{"formula": "Ag2CdGeO4", "sg": "Pmn21", "case": "wavelength: 1000", "xc": "HSE06 with independent particles, at 1000 nm", "refractive index n at 1000 nm from the HSE06 band structure (below the direct band gap)": 2.03, "1000 nm birefringence with the HSE06 hybrid functional (if the photon energy is less than the direct gap)": 0.059}